Calculations on NbVO5 (Pnma, #62) with DD-r2SCANH with spin-orbit coupling yield a bandgap difference (lowest direct − fundamental, DD-r2SCANH) of 0.04 eV.